Computed values

formula; system; method; remark; result
amorphous Ga-Zn-O with Ga:Zn = 5:1; Ga atom (bonded to 4 O at 1.85 to 1.89 Å), defect-free, quenched sample 6; r2SCAN with semicore states; "such values missed their lab check; a learned potential made the glass; the sign means little, as η is near 1"; ⁷¹Ga NMR quadrupolar coupling parameter C_Q -16.6 MHz
ligand-exchange intermediate for WH(O)2Cl(g) + BH3(g) → WH2(O)2(g) + BH2Cl(g); singlet, whose only reacting bonds are the old W-Cl and the new W-H, off the path; PW6B95-D3(BJ)//ωB97X-D3(BJ); not checked against measurements; H(298 K) − ΣH(free reactants, 298 K) -143.4 kJ/mol